Formula, Symmetry, Functional, Result
HfNb2Se6, #12, HSE06, calculated band gap 0.00 eV
CaMg2MoN4, #31, r2SCAN, "electrons per atom (filled shells, Mo 4d) 3.8; band centre from the valence band top (filled shells, Mo 4d) -3.26 eV; electrons per atom (filled shells, N 2p) 4.5; band centre from the valence band top (filled shells, N 2p) -1.71 eV"